Simulation summary

formula  case  theory  remark  QCC C_Q for In-115 [MHz]  asymmetry parameter η of the electric field gradient tensor
amorphous InGaZnO4 (cooled at 270 K/ps)  In atom (bonded to 5 O at 2.05 to 2.20 Å), defect-free, quenched sample 1  r2SCAN meta-GGA  such values missed their lab check, which had only other elements; a learned potential made the glass; the sign means little, as η is near 1  182  0.93